Ti8SiC3 in #166
functional: GGA-PBEsol
calculated band gap: 0.00 eV

ScCl3 in #59
functional: DSH
calculated band gap: 6.16 eV

CoNi5In2 in #139
functional: HSE
remark: doubtful: it relaxed to a cell whose proportions differ from the given one's by over 8%
calculated band gap: 0.00 eV

Ge3Ga2Se3Te3 in R3m
functional: HSE
calculated band gap: 0.00 eV

CdSnTe2 in #123
functional: LDA
calculated band gap: 0.00 eV

La2CuO4 in #64
functional: r²SCAN
calculated band gap: 0.00 eV

ZrNi2Si2 in #139, (100) in-plane biaxial strain of +1%
functional: HSE
calculated band gap: 0.00 eV

ZrNb3CrN5 in #44
functional: HSE
calculated band gap: 0.00 eV

Cr2AuSe4 in #227, FM configuration
functional: MVS
calculated band gap: 0.00 eV

As8SeS5 in #12
functional: mBEEF
remark: doubtful: so small a gap may close between the k-points
calculated band gap: 0.04 eV

MgPd6In in #123
functional: HSE
calculated band gap: 0.00 eV

La2Ni2O5 in #15, at 2 gigapascals
functional: HSE
calculated band gap: 2.25 eV

CoCu11 in C2/m, +1.5% biaxial strain in the (010) plane
functional: PBEsol+DMFT
calculated band gap: 0.00 eV

Sr2Cu2O5 in #55, uniaxial strain ∥ [100]: -1.2%
functional: HSEsol
remark: doubtful
calculated band gap: 0.43 eV

W7Co6 in R-3m, +2.4% biaxial strain in the (10-10) plane
functional: LDA
calculated band gap: 0.00 eV

monoclinic CBr4 in #15, at 2 gigapascals
functional: HSE06+D3(BJ)
calculated band gap: 3.91 eV

CsPbBr3 in P4/mbm, +2.4% biaxial strain in the (001) plane
functional: DD-RSH-CAM
calculated band gap: 3.38 eV

RbHf2Cl6 in #162
functional: v2-sregTM
calculated band gap: 0.00 eV

Hf3CdC in #63, in the Hf3AlC lattice
functional: HSE
calculated band gap: 0.00 eV

MoIr2Co in #63, (001) in-plane biaxial strain of -0.75%
functional: r²SCAN
calculated band gap: 0.00 eV

W2CoPt2Si4 in #156
functional: HSE
calculated band gap: 0.00 eV

MgCd3Po4 in P-43m
functional: GGA-PBEsol
calculated band gap: 0.00 eV

Si3GeC4 in Cm, Cm order with 33% unlike pairs
functional: HSE
calculated band gap: 3.05 eV

CsNa2SbSe4 in #121, uniaxial strain ∥ [100]: -0.8%
functional: HSE
calculated band gap: 2.73 eV

Ag4Pb in #12
functional: MS-PBEl
calculated band gap: 0.00 eV

KCuH3 in #139, in the KAuH3 lattice
functional: HSEsol
calculated band gap: 2.27 eV

Pb3SeTe2 in #164
functional: HSE
calculated band gap: 1.06 eV

C12H4N4S3 in #33, at 3 gigapascals
functional: HSE06+D3(BJ)
calculated band gap: 1.70 eV

HfSi2O6 in #21, at 10 gigapascals
functional: HSE06@PBE
calculated band gap: 6.63 eV

W6InSn in #200
functional: r²SCAN
calculated band gap: 0.00 eV

Hf4WSe8Te2 in #156
functional: HSE
calculated band gap: 0.00 eV

Ni5Au3 in Cmmm
functional: HSE
remark: doubtful: the cell isn't fully relaxed
calculated band gap: 0.00 eV